Task: estimate the HISS result for gallium on the nitrogen site in GaN (N↑ − N↓ equivalent to 0 μB at q = +4 and 1 μB at q = +3) (remark: one charge is never the lowest (negative U); an unsure charge correction; such values missed their lab check).
Answer: luminescence band width at 0 K for capture of an electron by the defect with charge +4 0.41 eV and FWHM at 0 K of the luminescence from hole capture by a centre of charge +3 0.40 eV

Q: What does r²SCAN give for interstitial Ru in monoclinic HfO2 [P21/c] (net spin 1 μB at charge +1 and 0 μB at charge 0) (remark: the host also self-traps holes; such values missed their lab check)?
A: The FWHM at 0 K of the luminescence from hole capture by a centre of charge 0 is 0.45 eV.

Task: estimate the HISS result for hydrogen at an interstitial site adjacent to a carbon-on-silicon substitution in β-Si₃N₄ (total spin moment of 1 μB in the -2 charge state and 0 μB in the -3 charge state, with a metastable structure in the -3 charge state) (remark: it has rearranged away from the named sites; one charge is never the lowest (negative U); such values missed their lab check).
Answer: FWHM at 0 K of the luminescence from hole capture by a centre of charge -3 0.83 eV

Q: What does DD-r2SCAN give for oxygen at an interstitial site adjacent to hydrogen at an interstitial site in Si (N↑ − N↓ equivalent to 0 μB at q = +1 and 1 μB at q = 0) (remark: one charge is never the lowest (negative U); such values missed their lab check)?
A: The luminescence band width at 0 K for capture of an electron by the defect with charge +1 is 0.08 eV and the FWHM at 0 K of the luminescence from hole capture by a centre of charge 0 is 0.13 eV.

Task: estimate the HISS result for a rhodium-on-silicon substitution in 4H-SiC (Si_h site, net magnetic moment 1 μB when the charge is 0 and 2 μB when it is -1) (remark: such values missed their lab check).
Answer: luminescence band width at 0 K for capture of an electron by the defect with charge 0 0.39 eV and FWHM at 0 K of the luminescence from hole capture by a centre of charge -1 0.39 eV

Q: What does HSE06 give for S on O's site next to a vacancy of O in α-quartz SiO2 [P3221] (net spin 1 μB at charge +1 and 0 μB at charge 0, in a metastable form at charge 0) (remark: one charge is never the lowest (negative U); such values missed their lab check)?
A: The luminescence band width at 0 K for capture of an electron by the defect with charge +1 is 0.67 eV and the FWHM at 0 K of the luminescence from hole capture by a centre of charge 0 is 0.65 eV.

Task: estimate the DD-r2SCAN result for an arsenic-on-oxygen substitution in beta-Ga₂O₃ [C2/m] (at the O site with 3 Ga neighbors (average distance 1.91 Å), spin moment 1 μB in the 0 charge state and 0 μB in the -1 charge state) (remark: one charge is never the lowest (negative U); such values missed their lab check).
Answer: luminescence band width at 0 K for capture of an electron by the defect with charge 0 0.49 eV

Q: What does HSE06 give for a sulfur-on-oxygen substitution in monoclinic ZrO₂ (O sublattice position coordinated by 3 Zr atoms, mean separation 2.09 Å, total spin magnetization 1 μB (charge state +3), 0 μB (charge state +2), metastable state of the +2 defect) (remark: it has rearranged away from the named sites; one charge is never the lowest (negative U); such values missed their lab check)?
A: The luminescence band width at 0 K for capture of an electron by the defect with charge +3 is 0.55 eV.

Task: estimate the HISS result for Ag on Ge's site in diamond-cubic Ge [Fd-3m] (net spin 2 μB at charge -1 and 1 μB at charge -2) (remark: the spin is unsure; such values missed their lab check).
Answer: luminescence band width at 0 K for capture of an electron by the defect with charge -1 0.08 eV and FWHM at 0 K of the luminescence from hole capture by a centre of charge -2 0.06 eV